First-principles data

Calculations on Ni3PtSi4 (Pmc21) ((001) plane strained biaxially by -1.5%) with PBE yield a V/N of 12.8 Å^3/atom.
Calculations on Heusler Pd2LiGe (Fm-3m) with PET-OMat-S (machine-learned potential) yield a V/N of 14.1 Å^3/atom.
Calculations on CoNiO2 (R-3m) ((0001) plane strained biaxially by +0.75%) with PBEsol yield a V/N of 9.4 Å^3/atom.
Calculations on GeSi5 (Imm2) (pressure: 2 GPa) with PBEsol yield a V/N of 20.1 Å^3/atom.